At the M11 level, Ba2Ge2AsP3 (C2) (+1.6% uniaxial strain along [001]) shows a theoretical energy band gap of 4.62 eV.

At the SG4 level, Nb8Ru (I4/mmm) (-1% uniaxial strain along [100]) shows a theoretical energy band gap of 0.00 eV.

At the HSE06+D3(BJ) level, W₃S₂Se₂Te₂ (P3m1) (-3% biaxial strain in the (0001) plane) shows a theoretical energy band gap of 0.32 eV.

At the MS2 level, Y₂C₃N₆ (C2/m) (+1% uniaxial strain along [010]) shows a theoretical energy band gap of 2.79 eV.

According to GLLB-SC, GeSeO (P3₁) has a theoretical energy band gap of 2.60 eV.

According to N12, C₆FI₂N₃O₆ (C2) (+1% uniaxial strain along [001]) has a theoretical energy band gap of 1.94 eV.

According to rev-vdW-DF2, CrMn₂Cl₆ (C2/m) (remark: doubtful: the gap is so narrow that the bands may be crossed or inverted) has a theoretical energy band gap of 0.02 eV.

According to Hartree-Fock, InAl₅PAs₅ (Pmm2) has a theoretical energy band gap of 7.27 eV.

According to HSE06+D3, C2H6Cd (P21/c) (+4.5% shear strain between [010] and [100]) has a theoretical energy band gap of 4.83 eV.

At the r²SCAN level, SrIr₄P₃ (P4/mmm) shows a theoretical energy band gap of 0.00 eV.

According to mBEEF, Ca₂BiNbO₆ (C2/m) (-2% uniaxial strain along [010]) has a theoretical energy band gap of 2.20 eV.

At the HSE level, CsNa₂AsSe₄ (I4̄2m) (on the lattice of CsNa2SbSe4) shows a theoretical energy band gap of 2.49 eV.

According to r²SCAN, In₂S₃ (Cc) (-1.5% uniaxial strain along [010]) has a theoretical energy band gap of 2.12 eV. In experiments on unstrained In2S3 (I41/amd), the band gap is 2.1 eV.

According to HSE, ScCu₅Sb (P4/mmm) has a theoretical energy band gap of 0.00 eV.

According to RS-DDH, AlSeCl₇ (P1) has a theoretical energy band gap of 5.19 eV.

At the r²SCAN level, In₈As₃Sb₅ (C222) (-2.4% uniaxial strain along [100], other dimensions held) shows a theoretical energy band gap of 0.00 eV.

According to HSE, Ge₄Se₃Te (R3m) has a theoretical energy band gap of 0.67 eV.

At the HSE03 level, Ru₃CoCu₆Al₂ (Cm) shows a theoretical energy band gap of 0.00 eV.

At the GGA-PBEsol level, MgAu8 (I4/mmm) shows a theoretical energy band gap of 0.00 eV.

According to r²SCAN, Ge₂Si₉C₅ (R3m) has a theoretical energy band gap of 0.00 eV.

According to GGA-PBEsol, hexagonal ZrO (+1.5% biaxial strain in the (0001) plane, other dimensions held) has a theoretical energy band gap of 0.00 eV.

According to HSE, VAlO₃ (P6₃/mmc) has a theoretical energy band gap of 2.89 eV.

At the HSE level, BaYNaSe₃ (Cmcm) (on the lattice of BaYAgSe3) shows a theoretical energy band gap of 2.37 eV.

At the rSCAN level, Ta₅CN₄ (R3̄m) (at 6 GPa) shows a theoretical energy band gap of 0.00 eV.

According to HSE, CsBrF₂ (R3̄m) (on the lattice of CsClF2) (remark: doubtful: it relaxed to a cell whose proportions differ from the given one's by over 8%) has a theoretical energy band gap of 5.03 eV.

At the r²SCAN level, Zr₂Co₂Au (Immm) shows a theoretical energy band gap of 0.00 eV.

At the r²SCAN level, MgZn3STe3 (R3m) shows a theoretical energy band gap of 1.10 eV.

According to r2SCANh, Sc₂SeO₅ (Aem2) has a theoretical energy band gap of 4.69 eV.

At the GW (G0W0@r2SCAN) level, AlNbO₄ (P2₁2₁2) (-1% biaxial strain in the (100) plane) shows a theoretical energy band gap of 3.89 eV.

At the GGA-PBEsol level, Ba2TlSbO6 (P4/mmm) shows a theoretical energy band gap of 0.00 eV.

According to rev-vdW-DF2, HfPtSe4 (P-1) has a theoretical energy band gap of 0.26 eV.

At the HISS level, W₃Se₂Te₄ (P6̄m2) (on the lattice of V3Se2Te4) shows a theoretical energy band gap of 0.40 eV.